Compound  Symmetry  Method  Calculated smallest valence-to-conduction band gap at the same k-point [eV]
ruarsite (RuAsS)  P2₁/c  DFT-HSE06  2.068